Computed values

Crystal; Symmetry; System; Theory; Density of states within about 0.4 eV of the Fermi energy [states/eV per atom]
SnPt3Sr2; R-3m; neutral Sr vacancy defect, 24-atom cell; r2SCAN meta-GGA; 0.414
Sc3RhGa2; P4/mmm; neutral Sc-on-Ga antisite, 24-atom cell; r2SCAN+SOC; 0.696